Formula & Symmetry & Case & Theory & Remark & Surface energy σ [J/m2] \\
\hline
SrNi$_2$P$_4$ & I4/mmm & (321)-oriented surface, no spin & r²SCAN & - & 0.78 \\
LaY(BO$_3$)$_2$ & Pmn2$_1$ & (011)-oriented surface & r²SCAN & - & 0.87 \\
LiSnN & P63mc & (10-10) surface & r²SCAN+rVV10 & - & 0.83 \\
Zr$_4$Ni$_5$Sn$_4$ & P$\bar{4}$3m & (310)-oriented surface & r²SCAN & - & 1.94 \\
KIrPtGeAs & Imm2 & (001)-oriented surface & r²SCAN & - & 0.34 \\
SrLaAlTiO$_6$ & P4mm & (110)-oriented surface & r²SCAN & - & 1.44 \\
Y2AlN & Cmcm & (130) surface & r²SCAN & - & 1.16 \\
Ni$_7$CuSi$_{16}$ & Fm$\bar{3}$m & (111)-oriented surface, no spin & r²SCAN & - & 1.07 \\
Ca$_{24}$Mg$_7$AuO$_{32}$ & C2/m & (11$\bar{2}$)-oriented surface & r²SCAN & - & 1.31 \\
TiV$_2$Tc$_2$ & P4/mmm & (111)-oriented surface & r²SCAN & - & 3.02 \\
Ag$_2$HgGeSe$_2$S$_2$ & C2 & (001)-oriented surface & r²SCAN+rVV10 & - & 0.42 \\
BiPdTe & P63/mmc & (21-30) surface & r²SCAN+rVV10 & perhaps lowered by a distortion & 0.14 \\
Li2Hf3N4 & P63mc & (0001) surface & r²SCAN & - & 0.45 \\
SnTaS$_2$ & R$\bar{3}$m & (0001)-oriented surface & PBEsol & - & 0.05 \\
Y$_3$AsSe$_3$ & Pm$\bar{3}$m & (110)-oriented surface & r²SCAN+rVV10 & - & 0.86 \\
Pb$_3$ZrTi$_2$O$_9$ & Pmm2 & (010)-oriented surface & r²SCAN & - & 0.82 \\
MoSeS & P3m1 & (11$\bar{2}$0)-oriented surface & r²SCAN+rVV10 & - & 1.96 \\
Li$_{23}$N$_8$H & Pmn2$_1$ & (102)-oriented surface & r²SCAN & - & 0.77 \\
Ni13Fe2O16 & C2/m & (241) surface & r²SCAN & - & 1.06 \\
AgZnAuSiS4 & I-4 & (110) surface & r²SCAN+rVV10 & - & 0.60 \\
Hf$_6$Cd$_4$Tl$_2$N$_3$ & C2/m & (001)-oriented surface & r²SCAN & - & 0.62 \\
LaAgAl$_3$ & I4mm & (100)-oriented surface & r²SCAN & - & 1.20 \\
Ni$_5$As$_5$Te$_3$ & C2/m & (001)-oriented surface, no spin & r²SCAN & - & 0.04 \\
CeHf3O8 & P1 & (001) surface & r²SCAN & - & 1.36 \\
LiCu$_5$As$_2$S$_8$ & Pm & (100)-oriented surface & r²SCAN & - & 0.29 \\
Ta$_3$BeB$_5$ & Amm2 & (106)-oriented surface & r²SCAN & - & 2.25 \\
B8 MgTe & - & (10$\bar{1}$2)-oriented surface & r²SCAN+rVV10 & - & 0.55 \\
Os$_2$TaAl & Fm$\bar{3}$m & (211)-oriented surface & r²SCAN+rVV10 & - & 3.88 \\
NaBaHfSbO$_6$ & P4/nmm & (001)-oriented surface & r²SCAN & - & 1.23 \\
Sc4Ge2AsSe & R-3m & (01-15) surface & r²SCAN & - & 0.96 \\
Ca$_3$TeSe$_2$ & Pmmn & (010)-oriented surface & r²SCAN+rVV10 & - & 0.49 \\
HfCoSi & Pnma & (112)-oriented surface & r²SCAN & - & 2.33 \\